Computed values

With DFT-r2SCAN, we obtain for orthorhombic RuSeS in Pmn21, orthorhombic an electronic permittivity of 16.0, an ionic permittivity of 3.94, a refractive index of 4.00, a birefringence of 0.335, a reflectance below the gap of 0.360 and an electronic polarisability of 10.1 Å³ per formula unit.

With r2SCAN and HSE06, we obtain for perovskite KCuF3 in I4/mcm an electronic permittivity of 2.34, an ionic permittivity of 4.29, a refractive index of 1.53, a birefringence of 0.023, a reflectance below the gap of 0.044 and an electronic polarisability of 4.90 Å³ per formula unit.

With DFT-HSE06, we obtain for tetragonal PdSb2O6 in P42/mnm, tetragonal an electronic permittivity of 4.78, a refractive index of 2.19, a birefringence of 0.076, a reflectance below the gap of 0.139 and an electronic polarisability of 14.3 Å³ per formula unit.

Calculations on triclinic Ca3GeSi2O9 in P-1, triclinic with DFT-HSE06 yield an electronic permittivity of 2.69, a refractive index of 1.64, a birefringence of 0.021, a reflectance below the gap of 0.059 and an electronic polarisability of 17.6 Å³ per formula unit.

Calculations on vacancy-ordered double perovskite cesium hexachlorotungstate(IV) with DFT-HSE06 yield an electronic permittivity of 3.03, a refractive index of 1.74, a birefringence of 0.000, a reflectance below the gap of 0.073 and an electronic polarisability of 25.6 Å³ per formula unit.

With r2SCAN and r2SCAN+rVV10, we obtain for Sr4CaS5 in I4/mmm an electronic permittivity of 4.36, an ionic permittivity of 6.50, a refractive index of 2.09, a birefringence of 0.001, a reflectance below the gap of 0.124 and an electronic polarisability of 33.3 Å³ per formula unit.

With DFT-HSE06, we obtain for orthorhombic LiAsF6·H2O in Imma, orthorhombic an electronic permittivity of 1.92, a refractive index of 1.39, a birefringence of 0.013, a reflectance below the gap of 0.026 and an electronic polarisability of 6.69 Å³ per formula unit.

With DFT-HSE06, we obtain for triclinic Sr6YMn(BO3)6 in P-1, triclinic an electronic permittivity of 3.08, a refractive index of 1.75, a birefringence of 0.063, a reflectance below the gap of 0.075 and an electronic polarisability of 38.5 Å³ per formula unit.